Computed values

Formula, Space group, Method, Result, measured
FeMn₂B₂, "P4/mbm, tetragonal", r2SCAN, density 6.96 g cm⁻³; energy relative to competing phases 37 meV atom⁻¹; atomisation energy per atom 5.04 eV atom⁻¹; Fermi-level density of states 0.52 per eV per atom, -
KBa2Au4, I-42d, r2SCAN, density 8.00 g cm⁻³; energy relative to competing phases 95 meV atom⁻¹; atomisation energy per atom 3.26 eV atom⁻¹; Fermi-level density of states 0.34 per eV per atom, -
InCdAsTe, "Pmc2₁, orthorhombic", r²SCAN+rVV10, density 5.73 g cm⁻³; energy relative to competing phases 34 meV atom⁻¹; atomisation energy per atom 2.79 eV atom⁻¹, -
CoPdPt, P3m1, r2SCAN, density 14.27 g cm⁻³; energy relative to competing phases 50 meV atom⁻¹; atomisation energy per atom 4.89 eV atom⁻¹; Fermi-level density of states 0.86 per eV per atom, -
Mg4Ti15ReN20, P2/m, r2SCAN, density 5.58 g cm⁻³; energy relative to competing phases 44 meV atom⁻¹; atomisation energy per atom 6.18 eV atom⁻¹; Fermi-level density of states 0.28 per eV per atom, -
Al₃LiP₂Te₂, "P4̄m2, tetragonal", r²SCAN+rVV10, density 3.44 g cm⁻³; energy relative to competing phases 44 meV atom⁻¹; atomisation energy per atom 3.85 eV atom⁻¹, -
K₃BaC₄N₅O₃, "P1, triclinic", r2SCAN, density 2.67 g cm⁻³; energy relative to competing phases 72 meV atom⁻¹; atomisation energy per atom 5.23 eV atom⁻¹, -
Nb₅B₆, "Cmmm, orthorhombic", r2SCAN, density 7.39 g cm⁻³; energy relative to competing phases -1 meV atom⁻¹; atomisation energy per atom 7.12 eV atom⁻¹; Fermi-level density of states 0.27 per eV per atom, -
MgBaO₂, "P3₁21, trigonal", r²SCAN+U, density 4.74 g cm⁻³; energy relative to competing phases 55 meV atom⁻¹, -
Sc₇Pb₂N₆, "P6̄m2, hexagonal", r²SCAN+rVV10, density 6.37 g cm⁻³; energy relative to competing phases 26 meV atom⁻¹; atomisation energy per atom 6.15 eV atom⁻¹; Fermi-level density of states 0.25 per eV per atom, -
h-TiBaO₃, -, r2SCAN, density 5.86 g cm⁻³; energy relative to competing phases 8 meV atom⁻¹; atomisation energy per atom 6.45 eV atom⁻¹, density = 5.806 g/cm³ (hexagonal)
RaCl2, Pnma, r²SCAN+rVV10, density 5.29 g cm⁻³; energy relative to competing phases -288 meV atom⁻¹; atomisation energy per atom 4.40 eV atom⁻¹, density = 4.91 g/cm³